Simulation summary

We ran HSE on Ca on the Zr site paired with C on the O site in m-zirconia (charge -1, spin 1/2, on the O site with 3 Zr at a mean 2.09 Å, about C1 symmetry, nucleus: Ca with 6 O at 2.21 to 2.42 Å, part of the defect, 2.99 Å from the atom with the most spin) and found that its calcium-43 NQCC is -3.72 MHz, its η_EFG is 0.33 and its spin density integrated over the atom's Voronoi cell is 0.000 electrons.